DFT results

| Crystal | System | Method | Remark | Result |
|---|---|---|---|---|
| antiparallel-stacked bilayer SnS2 (AbC CbA) | 1 GPa out-of-plane compression, bottom-to-top site notation, anions capitalized | rev-vdW-DF2 | not checked against measurements; sensitive to the choice of valence shells | total energy (enthalpy) minus that of the AbC AcB stacking 137.04 meV per unit cell; vertical distance between the nearest atomic planes of adjacent layers 3.518 angstrom |
| an antiparallel bilayer of PtS2 with its upper layer shifted 5/12 of the cell's long diagonal from AbC CbA stacking | under a vertical pressure of 8 GPa, sites lettered from the bottom, anions in capitals, AbC AcB is at 1/3 | r2SCAN+rVV10 | not checked against measurements | total energy (enthalpy) minus that of the AbC AcB stacking 43.25 meV per unit cell; vertical distance between the nearest atomic planes of adjacent layers 2.406 angstrom; Δφ (electrostatic potential in vacuum, above minus below) 134.7 mV |